DFT results

- β-silicon nitride, carbon–hafnium defect pair (C_{Si}–Hf_{Si}), charge -1, C1 but nearly Cs symmetry, local vibrational mode: the only one, mainly a stretch of N-C: PBEsol at r2SCAN's lattice ω_harm 1279 cm⁻¹
- Heusler LuCu₂In (space group Fm-3m, cubic), r2SCAN-relaxed structure: PBEsol product of bulk resistivity and electron mean free path, ρ₀λ, for constant mean free path 13.3 ×10⁻¹⁶ Ω m²
- diamond cubic silicon (space group Fd-3m, cubic), aluminum–iron defect pair (Al_{Si}–Feᵢ), charge +1, spin 2, about Cs symmetry, nucleus: Si with 4 Si at 2.36 to 2.40 Å and 1 Fe at 2.90 Å, 2.9 Å from the atom with the most spin, mean of 2 alike: r2SCAN on HSE06 geometries local spin population from Voronoi analysis 0.002 electrons
- diamond (carbon), nitrogen at an interstitial site, defect charge of +1: r2SCAN + T-matrix (remark: not checked against measurements) resonant frequency of phonon–defect scattering 9.5 THz
- wurtzite Zn0.67Mg0.33O with Zr on 4.17% of the cation sites and compensating vacancies on 4.17% of the cation sites, stress-free, one quasi-random Zn28Mg16Zr2O48 cell, single domain: HSE06 (remark: the same calculation in r2SCAN+rVV10 missed its lab check) d33 20.8 pm/V, d31 -7.9 pm/V, d15 -7.0 pm/V, d33,f of a substrate-clamped film along the c axis 10.46 pm/V
- process WHF₅(g) + e⁻ → WF₅(g) + H⁺(g) + 2e⁻: ωB97M-V//ωB97X-D3(BJ) (remark: not checked against measurements) thermochemical threshold at 0 K 15.36 eV
- Cu2O(100) with 5.6 bridging OH per nm² (a model of copper's native oxide), reaction [C4H9O3P]H* + HfCl4 → [C4H9O3P]HfCl3* + HCl at a full inhibitor layer of butylphosphonic acid (bound by BuPO3H2 + OH* → PC4H10O3* + H2O; 5.6 per nm²), less one molecule per cell,, 1.43 nm² cell, gas at 10 Pa: transition-state theory on HSE06-D3(BJ)//r2SCAN+rVV10 (remark: not checked against measurements; a chelated product may be lower; from a constrained structure, not a true saddle; the reference layer relaxed to a lower form; with estimated vibrations) lg(r_net / s⁻¹) per site, competing pathways excluded, T = 150 °C -12.4, lg(r_net / s⁻¹) per site, competing pathways excluded, T = 250 °C -10.1, lg(r_net / s⁻¹) per site, competing pathways excluded, T = 350 °C -8.4
- antipolar orthorhombic (Pbca) ZrO2 with La on 6.25% of the cation sites and compensating vacancies on 1.56% of the O sites, with the dopants filling adjacent cation planes in turn, normal to the polar phase's b axis, unstrained Zr₃₀La₂O₆₃ supercell: r2SCAN (remark: not checked against measurements) ΔE vs. Pca2_1 -7.9 meV per formula unit
- rocksalt magnesium oxide, lanthanum atom occupying a magnesium lattice site, +1 charge state, 1 × 10²⁰ defects per cm³, excluding phonon scattering by free carriers: r2SCAN + T-matrix and Boltzmann transport (remark: this method missed its lab check on dopants that give free carriers; the defect's scattering is probably a little low) lattice thermal conductivity reduction at 300 K 37 %, increase in thermal resistivity at 300 K 11 m K/kW
- the gas-phase reaction TeCl2 → TeCl + Cl: a collision-limit estimate on PBE0-D3(BJ) (remark: not checked against measurements; spin-orbit coupling is treated only roughly) upper-bound log10 k(p→∞) at 200 °C, with k in s⁻¹ -12.0, upper-bound log10 k(p→∞) at 300 °C, with k in s⁻¹ -7.1, upper-bound log10 k(p→∞) at 400 °C, with k in s⁻¹ -3.7
- elementary step WBr₅* + SiI₃* → WBr₄* + SiBrI₃* on Si-terminated tetragonal WSi₂(112): RPBE//rev-vdW-DF2 (remark: only an estimate, as no saddle converged) activation energy relative to the separately adsorbed reactants 1.27 eV
- amorphous oxide of In and Ga in the atomic ratio 3:1, In atom (neighbours O at 2.08, 2.13, 2.18, 2.28, 2.29 and 2.30 Å; nearest metal In at 3.26 Å; 4.43 Å from the defect) at an O vacancy (charge +1; the missing O was bonded to 2 In and 2 Ga; nearest metals Ga at 1.8 Å, Ga at 2.2 Å, In at 2.5 Å, In at 2.6 Å and In at 3.6 Å): LAK on r2SCAN geometries (remark: not checked against measurements; a learned potential made the glass; it may ionize in a larger cell; the isotropic part lacks core polarization; this form is never the stable one in HSE06) isotropic hyperfine interaction with the indium-115 nucleus 78.0 MHz, ¹¹⁵In hyperfine coupling tensor principal component (smallest in magnitude) 76.0 MHz, ¹¹⁵In HFCC (intermediate-magnitude principal component) 76.0 MHz, largest-magnitude eigenvalue of the In-115 hyperfine matrix 81.0 MHz